First-principles data

r²SCAN run on Nb-doped ZnO (P63mc, 1.39% of Zn sites substituted, 5.9×10²⁰ cm⁻³), periodic array of neutral dopants, at the undoped r2SCAN lattice, a competing form, site symmetry 3m (remark: not checked against measurements) finished: energy relative to the preferred form with site symmetry m = 0.13 eV, mean nearest-neighbor distance of Nb = 1.986 Å, shortest nearest-neighbor distance of Nb = 1.967 Å, longest nearest-neighbor distance of Nb = 2.044 Å, displacement of Nb from the lattice site = 0.28 Å, magnetic moment per dopant = 1.3 μB
r²SCAN run on heavily magnesium-doped 4H-SiC (P6_3mc) with 1.56% carbon-site substitution (7.6×10²⁰ cm⁻³), periodic array of neutral dopants, site beside 4 Si (hexagonal), at the undoped r2SCAN lattice, a competing form, moved to the site beside 4 Si (quasi-cubic), site symmetry 1 (remark: not checked against measurements) finished: energy relative to the preferred form with site symmetry m = 0.03 eV, mean nearest-neighbor distance of Mg = 2.366 Å, shortest nearest-neighbor distance of Mg = 2.116 Å, longest nearest-neighbor distance of Mg = 2.800 Å, displacement of Mg from the lattice site = 1.14 Å